Compound  Case  Theory  Remark  Barrier along the proposed path, relative to the gas-phase reactant [eV]
the reaction MoF6* → MoF5* + F* on Mo(110) precovered with 7.1 F per nm²  1.12 nm² cell  RPBE//rev-vdW-DF2  the layer rearranges into a higher form than its reference, and a lower one may exist; no saddle, as the path falls straight to the products; further bonds break past the saddle  0.14
the reaction O3* → O2* + O* on Ru(0001) precovered with 1.3 (Cp) per nm²  1.59 nm² cell  rev-vdW-DF2  this method missed its lab check on clean surfaces' barriers; no saddle, as the path falls straight to the products; a reactant or product has no intact minimum; further bonds break past the saddle  -3.53